Calculated properties

When LaSBr (lanthanum sulfobromide) in Pmmn (using the DySBr cell parameters) is calculated with r2SCAN-L, the theoretical minimum direct band gap is 2.548 eV. When TaNbRu$_{2}$ in P4/mmm is calculated with WC, the density of states N(E) averaged over approximately E$_{F}$ ± 0.2 eV is 0.845 states/eV per atom and the mean Fermi velocity ⟨v$_{F}$⟩ is 4.136 10⁵ m/s. We ran BLYP on Pt$_{2}$PdAl in Fmmm and found that its density of states N(E) averaged over approximately E$_{F}$ ± 0.2 eV is 0.532 states/eV per atom. When RhCu2Ga in P4/mmm (+3% uniaxial strain along [110], other dimensions held) is calculated with r2SCAN (remark: without LO-TO splitting), the highest optical phonon frequency at Γ is 231 cm-1. When Ta$_{3}$Nb$_{4}$ in I4/mmm ((001)-plane biaxial strain: -1.6%) is calculated with PET-OMAD-S (machine-learned potential), the lowest optical phonon frequency at Γ (imaginary shown as negative) is 39.43 cm-1. We ran r2SCAN+D3(BJ) on Mg$_{2}$Al$_{2}$O$_{5}$ in Ima2 (remark: doubtful) and found that its hole conductivity effective mass (directional harmonic mean) is 1.339 m₀. When HfV2Al3In in Fmm2 is calculated with PBEsol, the heat of formation is -0.21 eV/atom. When Zr$_{2}$Sn in I4/mcm is calculated with LDA, the heat of formation is -0.50 eV/atom. When Pd2FeAu in P4/mmm is calculated with HSE06 (remark: doubtful: it relaxed to a cell whose proportions differ from the given one's by over 8%), the heat of formation is -0.32 eV/atom. When PbSn$_{2}$HgTe$_{4}$ in P2/m is calculated with PBEsol, the heat of formation is -0.24 eV/atom. We ran PBEsol on SrPtGe$_{3}$ in I4mm (+2.4% [001] uniaxial strain) (remark: without LO-TO splitting) and found that its highest optical phonon frequency at Γ is 224 cm-1. We ran GW (G₀W₀@HSE06) on NaLiTeO$_{4}$ in I-4 (+2.4% [110] uniaxial strain) and found that its theoretical E$_{g}$ is 6.86 eV.